DFT results

Crystal; System; Theory; Remark; Result
Br-covered InP(110) at a coverage of 8.2 Br atoms/nm², starting from the clean surface; reaction Br(g) → Br(surface), in-plane supercell area: 1.47 nm2; RPBE//r2SCAN+rVV10; "r2SCAN+rVV10 missed its lab check on metals; a rebuilt layer, which a real surface needn't reach"; mean ΔE_rxn from zero up to this coverage -2.15 eV
F/Au(100) with 5.9 F atoms nm⁻² adsorbed on the originally clean surface; reaction 1/2 F2(g) → F(surface), in-plane supercell area: 1.34 nm2; r2SCAN+rVV10; this method missed its lab check; "mean ΔE_rxn from zero up to this coverage -2.12 eV; mean reaction energy between 3.0 nm⁻² and this coverage -1.98 eV"
7.9 F per nm² adsorbed on Ir(111) bearing a (2×2) quarter-monolayer of O in fcc hollows; reaction 1/2 F2(g) → F(surface), in-plane supercell area: 1.02 nm2; rev-vdW-DF2//r2SCAN+rVV10; "r2SCAN+rVV10 missed its lab check; a rebuilt layer, which a real surface needn't reach"; "mean ΔE_rxn from zero up to this coverage -2.24 eV; mean reaction energy between 3.9 nm⁻² and this coverage -1.99 eV"
structurally rearranged fluorine-bearing amorphous Al2O3 with 5.4 oxygen atoms per square nanometer each replaced by 2 F; reaction O(surface) + 2 HF(g) → 2 F(surface) + H2O(g), in-plane supercell area: 1.11 nm2; HSE06//r2SCAN+rVV10; "not checked against measurements; a rebuilt layer, which a real surface needn't reach; one patch of a glass that a learned potential made"; mean reaction energy between 3.6 nm⁻² and this coverage -1.57 eV
O/Rh(111) with 24.1 O atoms nm⁻² adsorbed on the originally clean surface; reaction O(g) → O(surface), in-plane supercell area: 0.75 nm2; r2SCAN+rVV10; "this method missed its lab check; a rebuilt layer, which a real surface needn't reach; r2SCAN+rVV10's magnetism here may be an artefact"; mean ΔE_rxn from zero up to this coverage -4.25 eV
(11-20) face of 4H-SiC, initially bare, after uptake of 22.4 F per square nanometre; reaction F(g) → F(surface), in-plane supercell area: 1.07 nm2; RPBE//r2SCAN+rVV10; "r2SCAN+rVV10 missed its lab check on metals; a rebuilt layer, which a real surface needn't reach"; mean ΔE_rxn from zero up to this coverage -4.67 eV
OH-terminated Si(111) (one OH per top Si) with 5.2 OH per nm² replaced by Cl; reaction OH(surface) + 1/2 Cl2(g) → Cl(surface) + 1/2 O2(g) + 1/2 H2(g), in-plane supercell area: 1.15 nm2; r2SCAN+rVV10; this method missed its lab check on metals; mean ΔE_rxn from zero up to this coverage 1.37 eV
partially Cl-substituted Ge(100)-(2×1) with one OH and one H per dimer and all OH on the same side of the row, 2.3 OH nm⁻² exchanged for Cl; reaction OH(surface) + HCl(g) → Cl(surface) + H2O(g), in-plane supercell area: 1.28 nm2; r2SCAN+rVV10; this method missed its lab check on metals; "mean ΔE_rxn from zero up to this coverage -0.61 eV; mean reaction energy between 1.6 nm⁻² and this coverage -0.60 eV"
Cl/Si0.5Ge0.5(100)-p(2×2) (buckled dimers) at 8.2 Cl nm⁻², from the clean surface; reaction HCl(g) → Cl(surface) + 1/2 H2(g), in-plane supercell area: 1.23 nm2; HSE06//r2SCAN+rVV10; "r2SCAN+rVV10 missed its lab check on metals; a rebuilt layer, which a real surface needn't reach; one random arrangement of the alloy"; mean ΔE_rxn from zero up to this coverage -1.13 eV
initially bare Mo(211), after adsorbing 4.1 N per nm²; reaction 1/2 N2(g) → N(surface), 0.97 nm² cell; RPBE//r2SCAN+rVV10; "r2SCAN+rVV10 missed its lab check; a rebuilt layer, which a real surface needn't reach; r2SCAN+rVV10's magnetism here may be an artefact"; "mean ΔE_rxn from zero up to this coverage -1.18 eV; mean reaction energy between 2.1 nm⁻² and this coverage -1.25 eV"
rearranged form of hydroxylated tetragonal SrTiO3(001), SrO-ended, with OH that bridge two Sr and lattice OH, after replacing 1.7 OH per nm² by Br; reaction OH(surface) + HBr(g) → Br(surface) + H2O(g), 1.21 nm² cell; r2SCAN+rVV10; not checked against measurements; "mean ΔE_rxn from zero up to this coverage -1.22 eV; mean reaction energy between 0.8 nm⁻² and this coverage -1.16 eV"
rearranged form of bare β-Si3N4(0001), after adsorbing 9.3 H per nm²; reaction 1/2 H2(g) → H(surface), 1.50 nm² cell; HSE06//r2SCAN+rVV10; "not checked against measurements; a rebuilt layer, which a real surface needn't reach; its edge-sharing tetrahedra may be unusually reactive"; "mean ΔE_rxn from zero up to this coverage -1.27 eV; mean reaction energy between 5.3 nm⁻² and this coverage -1.17 eV"
initially bare Ag(100), after adsorbing 0.8 O per nm²; reaction 1/2 O2(g) → O(surface), 1.33 nm² cell; r2SCAN+rVV10; this method missed its lab check; mean ΔE_rxn from zero up to this coverage -1.01 eV
initially bare ZrN(100), after adsorbing 14.3 Cl per nm²; reaction Cl(g) → Cl(surface), 0.84 nm² cell; RPBE//r2SCAN+rVV10; "not checked against measurements; a rebuilt layer, which a real surface needn't reach; its electronic state is in doubt; the slab may be too thin; this coverage is unstable against its neighbours, or a lower structure was missed"; mean ΔE_rxn from zero up to this coverage -3.18 eV
GaN(10-10) passivated by one OH on each outermost Ga and one H on each outermost N, after replacing 2.0 OH per nm² by F; reaction OH(surface) + HF(g) → F(surface) + H2O(g), in-plane supercell area: 0.99 nm2; RPBE//r2SCAN+rVV10; not checked against measurements; "mean ΔE_rxn from zero up to this coverage -0.33 eV; mean reaction energy between 1.0 nm⁻² and this coverage -0.34 eV"